First-principles data

Formula & Space group & Case & Method & Remark & Result & experimental value \\
\hline
GeO$_{4}$Ti & C222$_{1}$, No. 20 & - & DFT-PBEsol & - & formation energy -2.4 eV/atom & - \\
Mg2HgZn2O5 & R3m & - & PBEsol+D3(BJ) & - & volume 13 Å³/atom & - \\
Co$_{7}$Ir & Fm$\bar{3}$m, No. 225 & in the IrRh$_{7}$ lattice & rMS-RPBEl & - & density of states within about 0.2 eV of the Fermi level 0.706 states/eV per atom; spin polarisation near the Fermi level -47.70 %; largest spin moment on one atom 2.022 μB & - \\
PtTa & Cmcm, No. 63 & +3% equibiaxial strain in (010) & DFT-r2SCAN & - & lowest optical phonon at the zone centre (negative if imaginary) 74.59 cm⁻¹ & - \\
Ga$_{2}$MnNi$_{3}$ & P$\bar{3}$m1, No. 164 & +1.5% equibiaxial strain in (0001) & MS-PBEl & - & magnetic moment 0.8 μB/atom & - \\
In4Al3As2Sb5 & R3m & +3% uniaxial strain along [0001], other dimensions held & DFT-PBEsol & - & lowest optical phonon at the zone centre (negative if imaginary) 22.97 cm⁻¹ & - \\
Gd$_{3}$OSc & Pm$\bar{3}$m, No. 221 & at 1.5 GPa & DFT-PBEsol & not the ground state & density of states within about 0.2 eV of the Fermi level 0.975 states/eV per atom; spin polarisation near the Fermi level -27.71 %; largest spin moment on one atom 6.941 μB & - \\
LuNbO4 & P2/c & - & DFT-r2SCAN & - & static dielectric constant 18 & LuNbO4 (C2/c): static permittivity = 17.4 (ceramic, microwave frequency (GHz)) \\
IrPSe & Pmn21 & - & PET-OMat-S+D3(BJ) (machine-learned potential) & - & lowest optical phonon at the zone centre (negative if imaginary) 121.4 cm⁻¹; mean lattice thermal conductivity at 300 K 57.50 W/(m K); mean lattice thermal conductivity at 300 K with a single isotope of each element 60.01 W/(m K) & - \\
HfMo$_{2}$Nb & Pm, No. 6 & - & DFT-PBEsol & - & resistivity at 300 K 15 μΩ cm & - \\
Ag$_{2}$Sn$_{3}$ & P$\bar{3}$m1, No. 164 & in the Ag$_{2}$In$_{3}$ lattice & DFT-PBEsol & - & lowest optical phonon at the zone centre (negative if imaginary) 44.64 cm⁻¹ & - \\
HfNi2Si2 & I4/mmm & on the lattice of TiNi2Si2 & N12 & - & density of states within about 0.2 eV of the Fermi level 0.582 states/eV per atom & - \\